Simulation summary

Calculations on the gas-phase reaction S(OtBu)2 → S(OH)(OtBu) + Me2C=CH2 with CCSD(T)//PBE0-D3(BJ) (remark: not checked against measurements) yield a ΔH‡ (298 K), one step of 220.8 kJ mol⁻¹.
With CCSD(T)//PBE0-D3(BJ), we obtain for the gas-phase reaction AlH2(Me-amd) → AlH(CH3NC(CH2)NCH3) + H2 (Me-amd: N,N'-dimethylacetamidinate) (remark: the same calculation in ωB97M-V missed its lab check on main-group barriers) an enthalpy of activation at 298 K for a single step of 213.1 kJ mol⁻¹.